First-principles data

crystal	symmetry	system	method	result
tetragonal Al8Cd15Ag8SrS32	I-4	-	r²SCANh	volume 23.5 Å³/atom
1T-ZrS2	P-3m1	-	DD-RSH-CAM with spin-orbit coupling	theoretical excess of the least direct gap over the band gap by DD-RSH-CAM 0.73 eV
hexagonal CdZr2N	P6_3/mmc	-	r²SCAN	surface energy of the lowest termination of the easiest face 0.91 J/m²; work function of the lowest termination of the easiest face 4.31 eV
ErCu2In	Fm-3m	-	r²SCAN	formation energy -0.38 eV/atom
hexagonal AlIr3Lu2	P6_3/mmc	-	r²SCAN	volume 17.1 Å³/atom
CsCl-type LiPd	Pm-3m	(210) surface	GGA-PBEsol	surface energy 1.27 J/m2
PbMgCdO4	Imma	-	r²SCAN+rVV10	net magnetic moment 0.00 μB/atom
tetragonal Bi2Sr2Ba2S	I4/mmm	-	HSE	theoretical least direct gap 1.17 eV; theoretical band gap with spin-orbit coupling 0.59 eV